According to ωB97M-V//r2SCAN+rVV10, the reaction Sc(dmae)* + 2 F* → Sc vacancy + ScF2(dmae)(g) (dmae = 2-dimethylaminoethoxide) at a top Sc atom (originally bonded to 5 F) on fivefold site of ScF3(100) (simulation cell with a 1.62 nm² cross-section parallel to the surface) (remark: not checked against measurements; includes a rearrangement of the surface; the vacancy's form may be peculiar to r2SCAN+rVV10) has a desorption energy of the etch product of 5.84 eV.
According to ωB97M-V/SMD//B3LYP-D4, Si-N bond breaking at SiF2-NH of the SiF2NH(SiH2NH) ring, a model cluster for silicon nitride, by HF in the presence of H3O⁺ in water (microsolvated by 3 additional H2O, c(preassociated etchant) = 1 mol/L, associative path) (remark: this method missed its lab check; the change with temperature is unreliable; rough, as its top isn't a saddle; ωB97M-V's Si-N barriers are far below those from measured etch rates) has a Gibbs energy barrier at 80 °C (largest rise from the reactants or any minimum reached first) of 36.4 kJ/mol and a log10 of the Eyring rate per bond in s⁻¹ (80 °C, 1 mol/L of preassociated etchant) of 7.5.
According to r2SCAN on HSE06 geometries, a W atom occupying a Hf lattice site neighboring a Ga atom occupying a Hf lattice site in ordered Hf0.5Zr0.5O2 (Pc) (ferroelectric orthorhombic phase with alternating (001) planes of Hf and Zr, q = 0, S = 1/2, near-C1 symmetry) has a net spin on all the Ga atoms of 0.00 electrons, a net spin on all the Hf atoms of 0.01 electrons, a net spin on all the O atoms of 0.21 electrons, a net spin on all the W atoms of 0.73 electrons and a net spin on all the Zr atoms of 0.04 electrons.
At the DFT (r2SCAN) level, an O atom (bonded to 3 In and 1 Ga; 3.48 Å from the defect) at an O vacancy (charge 0; the missing O was bonded to 4 In; nearest metals In at 1.8 Å, In at 2.1 Å, In at 2.4 Å, In at 2.6 Å and In at 3.8 Å) in amorphous indium gallium zinc oxide with an atomic ratio of In:Ga:Zn = 3:1:1 (remark: such values missed their lab check; a learned potential made the glass; the sign means little, as η is near 1) shows a quadrupole coupling C_Q of ¹⁷O of 1.85 MHz and a field-gradient asymmetry η of 0.99.
At the TASK level, Si on Hf's site near the interface of monoclinic HfO2(001) on amorphous SiO2 (1.3 Å into the monoclinic HfO2 from interface 1, at a site bonded to 7 O) (remark: one site in one model; shallow levels aren't counted) shows a stable charge with the Fermi level at the VBM of monoclinic HfO2 of 2 e and a stable charge with the Fermi level at the CBM of monoclinic HfO2 of -2 e.
According to r2SCAN on HSE06 geometries, vanadium (V, which isn't a vacancy) on Si's site in 4H-SiC (P63mc) (4H polytype, charge 0, spin 1/2, on the quasi-cubic site of Si, about Cs symmetry, nucleus: Si with 4 C at 1.88 to 1.90 Å, 3.13 Å from the atom with the most spin) has a net spin on the atom (in its Voronoi cell) of -0.001 electrons.
According to DFT (r2SCAN), a (10-10)-oriented hexagonal zirconium diboride surface (P6/mmm) (AlB2-type structure, 16.5 Å thick slab, stepped surface, 3.17 × 7.10 Å cell, B atom 0.52 Å below the topmost atom) (remark: r2SCAN probably overstates the clean faces' magnetism) has a Bader charge of -0.20 e, a shortest B-B distance of 1.666 Å and an atomic magnetic moment of 0.03 μB.
At the RPBE on r2SCAN geometries level, yttrium impurity atoms dissolved in cubic ruthenium monosilicide (Pm-3m) (chemical-potential range limited by precipitation of the pure elements or by vacancies forming spontaneously, without other compounds as competing phases) (remark: the same calculation in r2SCAN missed its lab check) shows an equilibrium activation energy of diffusion by Si vacancies, from its most stable site (Ru-rich) of 2.29 eV and an equilibrium activation energy of diffusion by Si vacancies, from its most stable site (Si-rich) of 2.76 eV.
According to a mean-field microkinetic model on RPBE//rev-vdW-DF2 (worse than guessing on published processes), Ni2Al3-on-Ni2Al3(10-11) thermal ALD (Al-terminated starting surface, NiCl2 pulse, then AlI3 pulse, then H2 pulse) (doses: 10 Pa for 2 s then 100 Pa for 10 s then 100 Pa for 10 s, with 5 s purges) (remark: this model missed its lab check; growth may be false or begin too cold, as the functionals may put it too far downhill; growth from the precursor alone may be false; no growth of Ni2Al3; not yet steady) has a net Al growth per cycle (100 °C) of 0.00 atoms/nm² and a net Ni growth per cycle (100 °C) of 0.00 atoms/nm².
At the r2SCAN+rVV10 level, free-standing graphene with a four-atom hole (one C and its three neighbours) (in a periodic sheet of 68 atoms) shows a radius of the widest straight channel through the sheet (to the nuclei) of 2.25 Å, an out-of-plane buckling of 0.00 Å and a largest displacement of an atom as the defect relaxes of 0.43 Å.
At the PBEsol on HSE06 geometries level, Mn on Si's site in zinc-blende SiGe (F-43m) (an ordered alloy, charge 0, spin 3/2, about C3v symmetry, nucleus: Si with 4 Ge at 2.38 to 2.40 Å, 3.92 Å from the atom with the most spin, mean of 3 alike) (remark: may be spin-contaminated; sensitive to the k-mesh) shows a net spin on the atom (in its Voronoi cell) of 0.006 electrons.
According to HSE06 on r2SCAN geometries, an O atom (bonded to 1 In and 2 Ga; 2.97 Å from the defect) at an O vacancy (charge 0; the missing O was bonded to 1 In and 2 Ga; nearest metals Ga at 1.4 Å, In at 2.0 Å, Ga at 2.7 Å, Ga at 2.9 Å and Ga at 3.3 Å) in amorphous indium gallium oxide with an atomic In:Ga ratio of 1:5 (remark: such values missed their lab check; a learned potential made the glass; the sign means little, as η is near 1) has a quadrupole coupling C_Q of ¹⁷O of -4.21 MHz.